Q: What does r2SCAN meta-GGA give for AuNbZr [P4/nmm, tetragonal]?
A: The electrons per atom (filled shells, Zr 4d) is 3.1, the band centre from the Fermi level (filled shells, Zr 4d) is -2.11 eV, the electrons per atom (filled shells, Nb 4d) is 4.3, the band centre from the Fermi level (filled shells, Nb 4d) is -1.55 eV, the electrons per atom (filled shells, Au 5d) is 9.6 and the band centre from the Fermi level (filled shells, Au 5d) is -5.24 eV.

Task: estimate the r2SCAN meta-GGA result for InTl₄F₅ [I4, tetragonal].
Answer: electrons per atom (filled shells, In 5p) 0.8, band centre from the valence band top (filled shells, In 5p) -4.13 eV, electrons per atom (filled shells, F 2p) 5.6 and band centre from the valence band top (filled shells, F 2p) -4.51 eV

Task: estimate the r2SCAN meta-GGA result for Al₆TaZr [P4/mmm, tetragonal].
Answer: electrons per atom (filled shells, Zr 4d) 3.6, band centre from the Fermi level (filled shells, Zr 4d) -1.99 eV, electrons per atom (filled shells, Ta 5d) 4.5, band centre from the Fermi level (filled shells, Ta 5d) -2.28 eV, electrons per atom (filled shells, Al 3p) 2.1 and band centre from the Fermi level (filled shells, Al 3p) -3.64 eV

Q: What does r2SCAN meta-GGA give for Ca4Ru6O19 [I23]?
A: The electrons per atom (filled shells, Ru 4d) is 5.6, the band centre from the valence band top (filled shells, Ru 4d) is -4.42 eV, the electrons per atom (filled shells, O 2p) is 4.9 and the band centre from the valence band top (filled shells, O 2p) is -3.43 eV.

Task: estimate the r2SCAN meta-GGA result for Rb₂GeO₂S [P1̄, triclinic].
Answer: electrons per atom (filled shells, O 2p) 5.1, band centre from the valence band top (filled shells, O 2p) -2.21 eV, electrons per atom (filled shells, S 3p) 5.0 and band centre from the valence band top (filled shells, S 3p) -0.94 eV

Task: estimate the r2SCAN meta-GGA result for Zn₆Au₂Pt [Fmmm, orthorhombic].
Answer: electrons per atom (filled shells, Pt 5d) 9.4, band centre from the Fermi level (filled shells, Pt 5d) -3.38 eV, electrons per atom (filled shells, Au 5d) 9.8, band centre from the Fermi level (filled shells, Au 5d) -5.31 eV, electrons per atom (filled shells, Zn 3d) 10 and band centre from the Fermi level (filled shells, Zn 3d) -7.78 eV

Task: estimate the r2SCAN meta-GGA result for Ni₂Sc₅Te [I4/mcm, tetragonal].
Answer: electrons per atom (filled shells, Te 5p) 4.6 and band centre from the Fermi level (filled shells, Te 5p) -4.76 eV

Q: What does r2SCAN meta-GGA give for Al₃AuBa [I4mm, tetragonal]?
A: The electrons per atom (filled shells, Ba 5p) is 5.9, the band centre from the Fermi level (filled shells, Ba 5p) is -13.21 eV, the electrons per atom (filled shells, Au 5d) is 9.6, the band centre from the Fermi level (filled shells, Au 5d) is -5.24 eV, the electrons per atom (filled shells, Al 3p) is 2.4 and the band centre from the Fermi level (filled shells, Al 3p) is -2.76 eV.

Task: estimate the r2SCAN meta-GGA result for diamond-cubic Ge.
Answer: electrons per atom (filled shells, Ge 4s) 1.3, band centre from the valence band top (filled shells, Ge 4s) -9.35 eV, electrons per atom (filled shells, Ge 4p) 2.7 and band centre from the valence band top (filled shells, Ge 4p) -3.82 eV

Task: estimate the r2SCAN meta-GGA result for InRu₂P [Pmmn, orthorhombic].
Answer: electrons per atom (filled shells, Ru 4d) 7.4, band centre from the Fermi level (filled shells, Ru 4d) -2.73 eV, electrons per atom (filled shells, In 5s) 1.1, band centre from the Fermi level (filled shells, In 5s) -5.87 eV, electrons per atom (filled shells, In 5p) 1.9 and band centre from the Fermi level (filled shells, In 5p) -3.36 eV

Task: estimate the r2SCAN meta-GGA result for GaPd₄Sr₂Ge₃ [P4̄m2, tetragonal].
Answer: electrons per atom (filled shells, Ge 4s) 1.5, band centre from the Fermi level (filled shells, Ge 4s) -8.73 eV, electrons per atom (filled shells, Ge 4p) 3.0 and band centre from the Fermi level (filled shells, Ge 4p) -2.98 eV

Task: estimate the r2SCAN meta-GGA result for Ho3FeB7 [Cmcm].
Answer: electrons per atom (filled shells, Ho 5d) 2.1, band centre from the Fermi level (filled shells, Ho 5d) -3.41 eV, electrons per atom (filled shells, Fe 3d) 6.7, band centre from the Fermi level (filled shells, Fe 3d) -2.17 eV, electrons per atom (filled shells, B 2p) 2.5 and band centre from the Fermi level (filled shells, B 2p) -4.01 eV